Simulation summary

According to LAK on r²SCAN geometries, an O atom (bonded to 3 Ga; 2.68 Å from the defect) at interstitial H (charge -1; as a hydroxyl; nearest metals Ga at 2.4 Å, Ga at 2.5 Å, Ga at 2.5 Å, Ga at 2.7 Å and Ga at 2.8 Å) in amorphous In-Ga-O with In:Ga = 1:5 (remark: such values missed their lab check; a learned potential made the glass; metals trap two of the electrons, and in HSE06 such forms are almost never as stable as charge +1) has a ¹⁷O quadrupolar coupling constant C_Q of 6.13 MHz.
At the harmonic transition-state theory on RPBE//rev-vdW-DF2 level, the reaction HCOOH* → HCOO* + H* on Rh(111) precovered with 2.5 Me-amd per nm² (1.57 nm² cell, Me-amd: N,N'-dimethylacetamidinate) (remark: any barrier to entering the layer is left out) shows a log10 of the unblocked reaction probability per gas-surface encounter at 300 °C (no blocking by the layer) of -7.4.
According to r²SCAN with semicore states, an O atom (bonded to 3 Ga at 1.83 to 2.10 Å) in Ga₂O₃ in the amorphous phase (defect-free quenched configuration #5) (remark: such values missed their lab check; a learned potential made the glass) has a ¹⁷O quadrupolar coupling constant C_Q of 2.69 MHz.
At the DFT (r2SCAN) level, interstitial H (charge -1) in amorphous In-Zn-O with In:Zn = 5:1 (remark: not checked against measurements; a learned potential made the glass; with the core hole its sign may differ; some sites aren't minima in HSE06; some sites include a lasting rearrangement of the glass; most sites probably have a lower form) shows a 1σ dispersion of the initial-state O 1s binding energy shift among 30 sites, averaged per site over O within 4 Å of the defect, relative to the same atoms without the defect of 0.09 eV.
At the collision-limit rate theory on PBE0-D3(BJ)//ωB97X-D3(BJ) level, TiH₃Br + AlH₃ → TiH₄ + AlH₂Br (gas-phase ligand exchange) (remark: not checked against measurements; no saddle was found, and the real rate may be far lower; the pair may be trapped as a complex) shows a log10 of an upper bound on the high-pressure-limit rate coefficient in cm³ molecule⁻¹ s⁻¹ at 100 °C of -16.7, a log10 of an upper bound on the high-pressure-limit rate coefficient in cm³ molecule⁻¹ s⁻¹ at 200 °C of -15.1, a log10 of an upper bound on the high-pressure-limit rate coefficient in cm³ molecule⁻¹ s⁻¹ at 300 °C of -14.1 and a log10 of an upper bound on the high-pressure-limit rate coefficient in cm³ molecule⁻¹ s⁻¹ at 400 °C of -13.4.
At the r²SCAN+rVV10 level, a substrate-free ZrO₂ film 5 cation layers thick, cut parallel to the (111) plane of the monoclinic P21/c crystal (49 Å² surface cell, 3 HCl added to each of the top and bottom faces) (remark: not checked against measurements) shows a ⟨M–OH⟩ bond length for surface OH shared by 3 metal centers of 2.21 Å and an average Bader charge per surface OH group with 3 cation neighbors of -0.68 e.
According to r²SCAN+rVV10, the reaction H2O(g) → O(surface) + H2(g) on initially bare Si0.5Ge0.5(100), with buckled dimers (p(2×2)), after adsorbing 6.5 O per nm² (1.23 nm² cell) (remark: this method missed its lab check on metals; a rebuilt layer, which a real surface needn't reach; one random arrangement of the alloy) has a mean differential reaction energy over the range from zero to this coverage of -1.70 eV.
According to DFT (r2SCAN), an O atom (bonded to 3 In and 1 Ga; 3.68 Å from the defect) at interstitial H (charge -1; as H on metal; nearest metals Ga at 1.9 Å, In at 1.9 Å, Ga at 3.0 Å, Ga at 3.2 Å and Ga at 3.3 Å) in amorphous multicomponent oxide with In, Ga and Zn cations in a mole ratio of 2:3:1 (remark: not checked against measurements; a learned potential made the glass; usually not the lowest form at this charge; without the cell's charged background, about 0.2 eV higher per unit of positive charge; with the core hole its sign may differ) has a ΔEB(O 1s, initial state) with respect to the pristine-film O average of -0.50 eV and an initial-state O 1s core-level binding energy shift relative to the same atom in the defect-free structure of -0.11 eV.